Calculated properties

At the GGA-PBE level, tetragonal ordered NaTa0.5Nb0.5O3 in #83 shows a calculated energy band gap of 1.96 eV.

According to r²SCAN, monoclinic GaY3N4 in #6 has an atomic volume of 15.9 Å^3/atom.

According to r²SCAN, orthorhombic Ag2FeSi2O6 in #43 has a calculated Eg sampled on the k-grid (possibly larger than the full-zone gap, set to 0 when less than 0.1 eV) of 0.00 eV.

At the GGA-PBEsol level, rhombohedral ordered Sc0.5In0.5N in #166 shows an effective mass of electrons of 0.69 m_0.

At the MACE-MPA-0 (machine-learned potential) level, monoclinic ordered La4N2S1.5Se1.5 in #6 shows a bulk modulus K of 57 GPa.

At the GGA-PBEsol level, orthorhombic MgSnSe2 in #31 (cell parameters taken from MgZnSe2) shows a calculated energy band gap of 0.00 eV.

According to GGA-PBE, Pt4GeSi3 in Pm (+2.4% biaxial strain in the (100) plane) has a maximum first-shell bond length around platinum of 3.125 angstrom and a strain perpendicular to the (100) plane of -2.224 %.

According to MACE-MPA-0+D3(BJ) (machine-learned potential), monoclinic ordered W0.75Mo0.25SeTe in #8 (+0.8% biaxial strain parallel to (100)) has an E_strain of 1.715 meV atom⁻¹ and a direction-averaged in-plane stress σip (positive for tension) of 1.492 GPa.

At the GGA-PBEsol level, TaNbCo6 in P4/mmm shows a DOS within ~0.2 eV of EF of 0.922 states/eV per atom.

According to LAK, orthorhombic ordered In0.75Ga0.25P0.25As0.75 in #25 has an atomic volume of 27.6 Å^3/atom.

At the r²SCAN level, tetragonal ordered MnSe0.5Te0.5 in #99 shows a magnetization M of 1.20 μ_B/atom.

At the r²SCAN level, an isolated sheet of tantalum diselenide (TaSe2) (+2% in-plane uniaxial strain perpendicular to the shortest lattice vector) shows a DOS within ~0.2 eV of EF of 0.762 states/eV per atom.

At the GGA-PBEsol level, Cu3Au-type PtCu3 shows a DOS within ~0.2 eV of EF of 0.451 states/eV per atom.

According to vdW-DF-C09, tetragonal ReMoS6 in #123 (under an applied pressure of 4 GPa) (remark: doubtful) has a DOS within ~0.2 eV of EF of 0.801 states/eV per atom.

According to r²SCAN, BiMnSnO5 in C2/m has a max. atomic spin moment ms of 1.720 Bohr magnetons.

According to HSE, an isolated sheet of GeSSe has a calculated lowest direct bandgap of 1.403 eV.

According to r²SCAN, L21 VMn2Si (remark: doubtful) has a Debye characteristic temperature from elastic data of 415.8 K.

At the PET-MAD-S 1.6 (machine-learned potential) level, Sc3YGaN5 in R3m shows an elastic tensor component C44 of 110.8 GPa.

According to GFN1-xTB (tight binding), trigonal InGa5P3As3 in #156 (under an applied pressure of 3 GPa) has an atomic volume of 22.5 Å^3/atom.

At the GGA-PBE level, rhombohedral BaCdF2Cl2 in #166 shows an effective mass of electrons of 0.70 m_0.

According to GGA-PBEsol, PtNiGa2 in P4/mmm (+1.2% biaxial strain in the (001) plane) has a strain perpendicular to the (001) plane of -2.082 %.

According to LDA, orthorhombic silver telluride (Ag2Te) in #64 has a DOS within ~0.2 eV of EF of 0.111 states/eV per atom.

At the GGA-PBE level, cubic cesium hexachloroplatinate (Cs2PtCl6) in #225 (uniaxial strain ε = +0.75% along [001]) shows a static relative permittivity of 6.1.

According to MACE-MPA-0 (machine-learned potential), cubic HgTi3 in #221 (remark: without LO-TO splitting) has a maximum zone-center phonon frequency (no LO-TO splitting) of 167 cm^-1.